DFT results

compound & symmetry & method & electronic DOS at the Fermi energy [per eV per atom] \\
\hline
HfVPd₁₄ & #123 & r2SCAN & 0.97 \\
EuAu3 & Cmcm & r2SCAN & 0.47 \\